First-principles data

r²SCAN gives Ac2 Cu1 O8 Os1 (P-1, #2) a theoretical smallest direct gap of 0.29 eV and a theoretical energy gap including spin-orbit interaction of 0.17 eV.
HSE06 gives Pr(HCO2)3 (R3m) (remark: 4f levels left out) a theoretical smallest direct gap of 6.08 eV.
HSE06 gives Ag3 Na2 O6 Os1 (C2/m, #12) a theoretical smallest direct gap of 1.31 eV.
HSE06 gives F8 Ge1 Ra2 (C2/m, #12) a theoretical smallest direct gap of 8.00 eV, a theoretical energy gap including spin-orbit interaction of 7.88 eV and a theoretical lowest direct bandgap including spin-orbit interaction of 7.94 eV.
HSE06 gives Co1 Fe1 Rh1 Se4 (P4122, #91) a theoretical smallest direct gap of 1.30 eV.
HSE06 predicts that Cl5 Cs2 In3 (C2/m, #12) has a theoretical smallest direct gap of 2.31 eV and a theoretical energy gap including spin-orbit interaction of 1.98 eV.
HSE06 predicts that Ga1 Mg2 N4 V1 (Pmn21, #31) has a theoretical smallest direct gap of 3.74 eV and a theoretical energy gap including spin-orbit interaction of 3.62 eV.
HSE06 gives Ge3 O8 Sn1 (Immm, #71) a theoretical smallest direct gap of 3.28 eV, a theoretical energy gap including spin-orbit interaction of 3.28 eV and a theoretical lowest direct bandgap including spin-orbit interaction of 3.28 eV.
HSE06 gives Ag1 Br4 Hg1 (C2/m, #12) a theoretical smallest direct gap of 0.59 eV.
HSE06 predicts that Na1 Rb2 Te4 U1 (P2/m, #10) has a theoretical smallest direct gap of 1.06 eV.
HSE06 gives Cr1 Li4 O6 Sb1 (C2, #5) a theoretical smallest direct gap of 4.99 eV and a theoretical energy gap including spin-orbit interaction of 4.94 eV.
HSE06 predicts that KGeWO5 (C2/c) has a theoretical smallest direct gap of 1.17 eV.
HSE06 predicts that Ca1 O6 Pd3 (Cmmm, #65) has a theoretical smallest direct gap of 1.23 eV, a theoretical energy gap including spin-orbit interaction of 1.17 eV and a theoretical lowest direct bandgap including spin-orbit interaction of 1.22 eV.
HSE06 gives Ag2 O5 Si2 (Pbcn, #60) a theoretical smallest direct gap of 3.17 eV and a theoretical energy gap including spin-orbit interaction of 2.83 eV.
HSE06 gives Bi2ZnS4 (Fd-3m) a theoretical smallest direct gap of 2.01 eV, a theoretical energy gap including spin-orbit interaction of 0.84 eV and a theoretical lowest direct bandgap including spin-orbit interaction of 1.88 eV.
HSE06 gives Hg1 I6 Np1 Tl2 (R3, #146) a theoretical smallest direct gap of 1.63 eV.